[DFT (r2SCAN)] CaCu4Ga (space group Cmmm, #65): zz component of the Ca electric-field-gradient tensor in its principal axis system = 2.33 ×10²¹ V/m², asymmetry parameter of the electric field gradient at Ca = 0.11, abs(CQ) for Ca = 2.30 MHz, position of the highest-frequency peak in the calcium NQR spectrum = 0.491 MHz, zz component of the Ga electric-field-gradient tensor in its principal axis system = 3.72 ×10²¹ V/m², asymmetry parameter of the electric field gradient at Ga = 0.13
[DFT (r2SCAN)] CaTiPt2Al (space group I-4m2, #119): zz component of the Ca electric-field-gradient tensor in its principal axis system = 2.69 ×10²¹ V/m², asymmetry parameter of the electric field gradient at Ca = 0.00, abs(CQ) for Ca = 2.66 MHz, position of the highest-frequency peak in the calcium NQR spectrum = 0.569 MHz, zz component of the Ti electric-field-gradient tensor in its principal axis system = 1.57 ×10²¹ V/m², asymmetry parameter of the electric field gradient at Ti = 0.00